Calculated properties

At the r2SCAN meta-GGA level, RaTl3 (space group No. 194) shows a Drude plasma energy ħΩ_p of 3.57 eV, a Fermi-surface rms average of v_F of 5.52 ×10⁵ m/s, a resistivity–mean free path product (ρλ) of 22.8 ×10⁻¹⁶ Ω m², an ω_p,min of 2.69 eV, a plasma frequency along the direction where it is highest of 4.87 eV and a resistivity × MFP along the best axis of 13.7 ×10⁻¹⁶ Ω m². At the r2SCAN+rVV10 level, Na4PmTm3Te8 (space group No. 166) (remark: 4f levels left out) shows a convex hull distance ΔE_hull of 4 meV/atom, a mass density of 5.94 g cm⁻³ and an energy of formation including the spin-orbit interaction of -1.535 eV per atom. According to r2SCAN+rVV10, Cs6InS4 (space group No. 186) has a number of interstitial electrons per formula unit of 0.27. According to r2SCAN meta-GGA, CsYMo2O8 (space group No. 13) has an occupation n_2p per O atom of 4.8 and a mean energy of the filled oxygen 2p states measured from the valence band edge of -2.02 eV. According to r2SCAN meta-GGA, LaYGa (space group No. 62) has an occupation n_5d per La atom of 2.1, an occupied La 5d band center relative to the Fermi level of -1.36 eV, an occupation n_4f per La atom of 0.1, an occupied La 4f band center relative to the Fermi level of -0.98 eV, an occupation n_4d per Y atom of 1.9 and an occupied Y 4d band center relative to the Fermi level of -1.52 eV. According to r2SCAN meta-GGA, LaPtAs (space group P63/mmc) has a CIELAB lightness of 71, an a* of 6, a CIELAB b* (+ yellow, − blue) of 0.00 and a C* (CIELAB color) of 6. At the r2SCAN meta-GGA level, La6Si2Bi (space group No. 71) shows a J_s of 0.11 T and a degree of spin polarisation at the Fermi energy of 27 %. At the r2SCAN meta-GGA level, the 193Ir Mössbauer spectrum of Ba2Ir3Sn5 (space group No. 72) shows a ⟨δ⟩ relative to Ir metal of -0.44 mm/s. At the r2SCAN meta-GGA level, Ti3Te4 (space group C2/m) shows an occupation n_3d per Ti atom of 2.9, an occupied Ti 3d band center relative to the Fermi level of -1.99 eV, an occupation n_5s per Te atom of 1.8, an occupied Te 5s band center relative to the Fermi level of -11.82 eV, an occupation n_5p per Te atom of 4.5 and an occupied Te 5p band center relative to the Fermi level of -3.48 eV. According to r2SCAN meta-GGA, Na2S2O8 (space group No. 2) has a bulk modulus K of 35 GPa. According to r2SCAN+rVV10, C7H6N2O3S2 (space group No. 15) has an occupation n_2p per N atom of 3.9, a mean energy of the filled nitrogen 2p states measured from the valence band edge of -6.42 eV, an occupation n_3p per S atom of 2.6 and a mean energy of the filled sulfur 3p states measured from the valence band edge of -4.59 eV. At the r2SCAN meta-GGA level, UFe4Al8 (space group No. 139) shows a G of 86.1 GPa, a Young's modulus of 208 GPa, a Poisson ratio of 0.21, a mass density of 5.88 g cm⁻³, a bulk modulus under hydrostatic loading of 117 GPa and a universal elastic anisotropy index of 0.36. When it is measured, the density is 5.85 g/cm³ (ThMn12 type).